DFT results

Within DFT-PBE, RhCo2Ni (No. 25) (+2.4% strain along [010], no Poisson relaxation) is found to have a mean distance to the nearest neighbour of 2.536 Å, a shortest distance from Co to its first shell of neighbours of 2.509 Å and a longest distance from Co to its first shell of neighbours of 2.621 Å. Ag2Pb (No. 225) (at the lattice parameters of Mg2Pb) was studied in DFT-r2SCAN, where its mean distance to the nearest neighbour equals 2.953 Å and its mean distance from the Ag site to its 4 nearest neighbours equals 2.953 Å. TiMo3S4Se4 (No. 25) (+3% (010) biaxial strain, out-of-plane dimension fixed) was studied in r2SCAN+rVV10, where its mean distance to the nearest neighbour equals 2.493 Å, its shortest distance from Mo to its first shell of neighbours equals 2.455 Å and its longest distance from Mo to its first shell of neighbours equals 2.546 Å. Within DFT-PBEsol, HfTiO4 (No. 173) (at the lattice parameters of GeTiO4) is found to have a mean distance to the nearest neighbour of 1.803 Å and a mean distance from the Hf site to its 4 nearest neighbours of 1.924 Å. Ba2YGaS5 (No. 36) (-1.5% (010) biaxial strain, out-of-plane dimension fixed) was studied in DFT-PBEsol, where its mean distance to the nearest neighbour equals 2.568 Å, its shortest distance from S to its first shell of neighbours equals 2.220 Å and its longest distance from S to its first shell of neighbours equals 2.656 Å. BaMnSb2 (No. 139) (+1.5% strain along [110], no Poisson relaxation) was studied in DFT-PBEsol, where its mean distance to the nearest neighbour equals 3.007 Å, its shortest distance from Ba to its first shell of neighbours equals 3.540 Å and its longest distance from Ba to its first shell of neighbours equals 3.930 Å. δ-WN (P-6m2) (+2% biaxial strain in the (0001) plane, other dimensions held) was studied in DFT (LDA), where its mean distance to the nearest neighbour equals 2.194 Å, its shortest distance from N to its first shell of neighbours equals 2.194 Å and its longest distance from N to its first shell of neighbours equals 2.194 Å. Li2BiAsF12 (No. 2) (+1% strain along [001], no Poisson relaxation) was studied in DFT-PBE, where its mean distance to the nearest neighbour equals 1.915 Å, its shortest distance from Li to its first shell of neighbours equals 2.007 Å and its longest distance from Li to its first shell of neighbours equals 2.153 Å. Zn2SnSe2Te (No. 139) (at the lattice parameters of Cd2SnSe2Te) was studied in DFT (LDA), where its mean distance to the nearest neighbour equals 2.668 Å and its mean distance from the Zn site to its 6 nearest neighbours equals 2.893 Å. fluorite CdF2 (-3.6% (001) biaxial strain, out-of-plane dimension fixed) was studied in DFT-PBEsol, where its mean distance to the nearest neighbour equals 2.276 Å, its shortest distance from Cd to its first shell of neighbours equals 2.276 Å and its longest distance from Cd to its first shell of neighbours equals 2.276 Å. Within DFT-PBE, IrAl (No. 156) (-3% (0001) biaxial strain, out-of-plane dimension fixed) is found to have a mean distance to the nearest neighbour of 2.542 Å, a shortest distance from Ir to its first shell of neighbours of 2.513 Å and a longest distance from Ir to its first shell of neighbours of 2.829 Å. Within PBE+D3(BJ), Ti2S3Se (No. 8) (at the lattice parameters of Mo2S3Se) is found to have a mean distance to the nearest neighbour of 2.388 Å and a mean distance from the Ti site to its 6 nearest neighbours of 2.427 Å.